Computed values

When a R-3 Ba2BiSbO6 (0001)/Fm-3m Na2S (111) junction is calculated with r²SCAN+rVV10, the work of separation is 0.85 J/m², the shortest distance across is 2.23 Å and the interface dipole is -0.16 eV.
We ran r²SCAN+rVV10 on a F-43m TaRuSb (110)/I-42d ZnSnSb2 (110) junction and found that its work of separation is 2.28 J/m², its shortest distance across is 2.65 Å and its interface dipole is -0.02 eV.